* reaction Me-amd* + O* → CH3NC(CH3)NCH2* + OH* on Ru(10-11), Me-amd: N,N'-dimethylacetamidinate: rev-vdW-DF2 dTS(C-H), breaking bond 1.46 Å, length of the forming H-O bond in the transition state 1.24 Å, magnitude of the imaginary vibrational wavenumber at the saddle point, slab kept rigid 1503 cm⁻¹, Q_ads^TS (Bader, net) -1.36 e, ZPE difference between transition state and initial state -0.19 eV
* MoOBr2* → MoBr2* + O* on Mo(110): rev-vdW-DF2 (remark: this method puts whole depositions too far uphill) ΔE_rxn (species adsorbed separately) -0.72 eV
* bare anatase TiO2(101), ordered monolayer of the amine C4H11N (R-NH2 → RNH2*, R = butyl), 2.58 molecules per nm², 1 per cell: BEEF-vdW on rev-vdW-DF2 geometries (remark: this kind of calculation missed its lab check; such changes were mostly too negative) coating-induced work function change Δφ from the vacuum level shift under flat-band conditions -1.86 eV
* alpha-CaGe2, r2SCAN structure: r²SCAN with spin–orbit coupling specific Sharvin conductance, (0001) plane 0.0555 ×10¹⁵ S/m², specific Sharvin conductance, (10-10) plane 0.0692 ×10¹⁵ S/m², specific Sharvin conductance, (11-20) plane 0.0698 ×10¹⁵ S/m², specific Sharvin conductance, (10-11) plane 0.0691 ×10¹⁵ S/m²
* the gas-phase reaction InH2(OEt) → InH2 + OEt: ωB97M-V//PBE0-D3(BJ) (remark: not checked against measurements) BDE_298 323.7 kJ mol⁻¹, reaction free energy at 298 K and 1 bar 275 kJ mol⁻¹, reaction free energy at 500 K and 1 bar 242 kJ mol⁻¹, reaction free energy at 700 K and 1 bar 209 kJ mol⁻¹
* 4H-SiC in P63mc, As on Si's site next to N on C's site, 4H polytype, charge +1, spin 1/2, on the hexagonal site of C and the quasi-cubic site of Si, about Cs symmetry: PBEsol on HSE06 geometries integrated spin density summed over all As sites 0.33 electrons, integrated spin density summed over all C sites 0.26 electrons, integrated spin density summed over all N sites 0.22 electrons, integrated spin density summed over all Si sites 0.18 electrons
* Si–O bond cleavage in Si(OH)3-OSi(OH)3 (a cluster model of SiO2) by HF2⁻ in aqueous solution, 1 further explicit water, etchant at 1 mol/L, associative path: ωB97M-V/SMD//B3LYP-D4 (remark: this method missed its lab check; with so few waters the separated reactants lie too high, so the etchant seems too reactive) gas-phase electronic component of the free-energy barrier at 25 °C 37.5 kJ mol⁻¹, continuum solvation contribution to ΔG‡ at 25 °C -2.1 kJ mol⁻¹, zero-point component ΔE_ZPE of the Gibbs activation energy at 25 °C -1.1 kJ mol⁻¹, ΔH‡_thermal (25 °C, excl. ZPE) -2.2 kJ mol⁻¹, −TΔS‡ at 25 °C 5.0 kJ mol⁻¹
* (Gd, Sc)-codoped ZrO2 in the antipolar Pbca structure (3.12% and 3.12% cation substitution, respectively, with compensating vacancies at 1.56% of O sites), stress-free, one quasi-random Zr30GdScO63 cell: DFT-PBEsol (remark: not checked against measurements) ΔE vs. Pca2_1 -6.4 meV per formula unit
* SiClF(ads) → SiF(ads) + Cl(ads) on Si-terminated NbSi2(10-12): rev-vdW-DF2 (remark: not checked against measurements) ΔE_rxn (species adsorbed separately) -0.79 eV
* wurtzite AlN with substitutional Ca on 12.5% of cations, charge-compensated by N vacancies on 4.17% of the N sublattice, stress-free, one quasi-random Al42Ca6N46 cell, single domain: r²SCAN+rVV10 (remark: this method missed its lab check) d33 8.7 pm/V, d31 -3.7 pm/V, d15 -4.2 pm/V, effective piezoelectric coefficient d33,f of a clamped film along c 6.02 pm/V
* substitutional nitrogen impurity (N_O) in an amorphous oxide of Ga and Zn in the atomic ratio 1:1, charge 0, with N bonded to Ga at 1.84 Å, Ga at 1.88 Å, Zn at 1.93 Å: DFT-r2SCAN (remark: a learned potential made the glass) net Bader charge of that nitrogen atom -1.17 e
* beta-Si3N4, P(Si)–P(Si) pair, charge +1, spin 1/2, about C1 symmetry, nucleus: Si with 4 N at 1.72 to 1.73 Å, 2.89 Å from the atom with the most spin: DFT-HSE06 (remark: this charge is never the stable one) Voronoi spin population of the atom 0.031 electrons, PAW-sphere s spin population of the atom 0.008 electrons, p-orbital spin population in the atom's PAW sphere 0.013 electrons, d-orbital spin population in the atom's PAW sphere 0.005 electrons
* NH/Cu(111), 0.9 nm² cell: r²SCAN+rVV10//rev-vdW-DF2 (remark: the surface itself rearranges) mean formation energy per adsorbate at 6.7 per nm², against NH3(g) and H2(g) 0.80 eV, mean formation energy per adsorbate at 8.9 per nm², against NH3(g) and H2(g) 1.02 eV
* adsorption structure of Cl2 on dehydrated a-SiO2 bearing 1.4 free OH nm⁻² and strained, surface-exposed silicon atoms, coverage 0.69 per nm², intact: r²SCAN+rVV10 (remark: this method missed its lab check; one small patch, and a learned potential made the glass; the surface is metastable, as it has a lower form) adsorption energy (negative if bound) -0.41 eV
* BaTiO3(001) thin-film capacitor (polar tetragonal P4mm phase) with Ru-terminated RuAl(001) electrodes at zero bias (short circuit), 17 cation planes thick, ending in TiO2, CsCl-type RuAl strained to fit the film, abrupt single-domain model: RPBE on r²SCAN+rVV10 geometries (remark: not checked against measurements; the electrode is strained by up to 5.9%; carriers spilled into the film in r2SCAN+rVV10, so barriers and fields reflect a pinned band edge, not the interface) through-thickness electric field in the film (positive along P, negative against it) -2.0 MV/cm
* Sn4Pt in Ccce, r2SCAN structure, axes c < a < b: PBEsol + Boltzmann transport with a constant relaxation time (remark: the same calculation in r2SCAN missed its lab check on Hall coefficients for a constant mean free path; a component's sign depends on the scattering that is assumed) normal Hall coefficient at 295 K (low field along a, negative for n-type conduction) 1.35 ×10⁻¹⁰ m³/C, 295 K ordinary Hall coeff. (low field, B along b, − for electrons, + for holes) 6.98 ×10⁻¹⁰ m³/C, RH (ordinary, B → 0, B ∥ c, T = 295 K, negative if electron-like) 7.27 ×10⁻¹⁰ m³/C, ordinary ⟨RH⟩ (295 K, B → 0, orientation average) 5.20 ×10⁻¹⁰ m³/C
* non-crystalline In–Ga–Zn oxide with [In]:[Ga]:[Zn] = 2:1:3, Zn atom (bonded to 4 O; 3.91 Å from the defect) at interstitial H (charge -1; as a hydroxyl; nearest metals Ga at 2.4 Å, Zn at 2.5 Å, Zn at 2.5 Å, In at 2.5 Å and Zn at 2.6 Å): LAK on r²SCAN geometries (remark: such values missed their lab check; a learned potential made the glass; it may ionize in a larger cell; metals trap two of the electrons, and in HSE06 such forms are almost never as stable as charge +1; includes a lasting rearrangement of the glass) ⁶⁷Zn NMR quadrupolar coupling parameter C_Q 17.6 MHz
* amorphous InGaZnO4 quenched at 270 K/ps, Zn atom (bonded to 4 O at 1.95 to 2.08 Å), defect-free, quenched sample 2: DFT-r2SCAN (remark: such values missed their lab check; a learned potential made the glass) ⁶⁷Zn NMR quadrupolar coupling parameter C_Q 23.9 MHz, quadrupolar asymmetry parameter ηQ 0.54
* free-standing (011) slab of monoclinic (P21/c) HfO2 with 8 cation layers, with 1 × (O added as a peroxide) on each face per 37 Å² cell: r²SCAN+rVV10 (remark: not checked against measurements) out-of-plane distance between metal-ion layers 1 and 2, numbered from each free surface and averaged over the two 1.325 Å, out-of-plane distance between metal-ion layers 2 and 3, numbered from each free surface and averaged over the two 2.222 Å, out-of-plane distance between metal-ion layers 3 and 4, numbered from each free surface and averaged over the two 1.499 Å, out-of-plane distance between metal-ion layers 4 and 5, numbered from each free surface and averaged over the two 2.156 Å
* bilayer of a-Al2O3 on top of a-InGa3Zn2O8, Zn atom (bonded to 3 O at 1.92 to 2.12 Å and 1 Cl at 2.36 Å; bonded to the added Cl; 0.2 Å into the amorphous InGa3Zn2O8 from the interface) at an O vacancy with added Cl (charge +1; 0.8 Å into the amorphous InGa3Zn2O8 from the interface) in a stack: r²SCAN ΔSCF on HSE06 geometries (remark: atoms' shifts narrowly missed their lab check; one small model of the interface) defect-induced shift in the Zn 2p binding energy of the same atom 0.76 eV
* amorphous Al2O3 with 7.2 OH per nm², MoO2Cl2 adsorbed on a full inhibitor layer of acetylacetone (enol) (bound by Hacac + OH* → C5H7O2* + H2O; 3.6 per nm²), 1.11 nm² cell: transition-state theory on optB88-vdW//r²SCAN+rVV10 (remark: not checked against measurements; one patch of a glass that a learned potential made; the slab has a lower form; with estimated vibrations) base-10 logarithm of the rate constant for desorption of the intact molecule in s⁻¹ at 250 °C 12.7
* second saddle point along the reaction coordinate for Si–O cleavage by HF2⁻ in water (SiO2 modeled as a SiF3-OSi(OH)F2 cluster), 3 further explicit waters, etchant at 1 mol/L, associative path; at this point: Si-F forms and H transfer: B3LYP-D4/C-PCM Si-O bond distance (bond to the leaving group) 1.689 Å, abs(ν_imag) 47 cm⁻¹, bond-forming Si–F distance 2.679 Å, entering group–reaction centre–leaving group angle 78 °
* Pb-doped anatase TiO2 with 2 Pb substituting for Ti and 2 oxygen vacancies per 8 formula units, lowest arrangement found, stress-free, space group P-1: DFT (LDA) (remark: not checked against measurements; the anatase cell is probably only metastable) calculated bandgap energy 2.21 eV
* gaseous MoCl2(CO)2⁺, doublet, cation of: dicarbonyldichloromolybdenum: ωB97X-D3(BJ) E_ZPE 0.509 eV, harmonic frequency of the softest vibrational mode 30 cm⁻¹, highest harmonic vibrational frequency 2280 cm⁻¹